Calculated properties

MACE-MPA-0 (machine-learned potential) predicts that In2GaAlS6 (space group Cm) has a volume of 21.7 Å³ per atom. PET-OMAD-S (machine-learned potential) gives MgZnSnO4 (space group Imma) a volume of 11.7 Å³ per atom. rev-vdW-DF2 predicts that Sc2AgAl (space group F-43m) has a volume of 19.5 Å³ per atom. r2SCAN+D4 gives BiSbSe3 (space group Pnma) a volume of 28.3 Å³ per atom.